HSE06 gives AgPbTeF (P4/nmm, #129) a calculated least direct gap of 2.12 eV. r2SCAN predicts that lutetium oxide chloride (LuOCl) (P2_13, #198) has a volume of 17 Å³/atom. r²SCAN+rVV10 predicts that TiFeSb (P4/nmm) (no spin) has a formation energy of -0.2 eV/atom. PBEsol predicts that YCI (C2/m, #12) has a formation energy of -0.9 eV/atom.